Within HSE06, Ni at an interstitial site (Ni(i)) in 3C-carborundum (neutral charge state) is found to have a distance from Ni to C (the 4 nearest C) of 1.98 Å, a stretching force constant between Ni and C (the 4 nearest C) of 9.9 eV/Å², a distance from Ni to Si (the 6 nearest Si) of 2.25 Å and a stretching force constant between Ni and Si (the 6 nearest Si) of 4.6 eV/Å².